Calculated properties

Formula; System; Functional; Remark; Result
rearranged form of amorphous SiO2 with F; one impact of a neutral 5 eV H atom, incident along the normal, on a line that passes 0.56 Å from F 1.4 Å below the top and 0.92 Å from Si 2.3 Å below the top, slab at 0 K, depths below the host's highest atom, negative above it; r2SCAN molecular dynamics; "one trajectory, not a mean; a learned potential made the glass"; "kinetic energy of the projectile (at 13 fs) 3.73 eV; kinetic energy of the projectile (at 15.3 fs) 4.14 eV; kinetic energy of the projectile (at 22 fs) 4.19 eV; kinetic energy of the projectile (at 29.2 fs) 3.38 eV; kinetic energy of the projectile (at 37.5 fs) 0.89 eV; kinetic energy of the projectile (at 46.2 fs) 3.58 eV"
the gas-phase silylation MoH2Cp2 + SiH2Cl2 → MoH(SiHCl2)Cp2 + H2; -; PBE0-D3(BJ)//ωB97X-D3(BJ); not checked against measurements; activation enthalpy at 298 K (from separated reactants, singlet path) 148.6 kJ/mol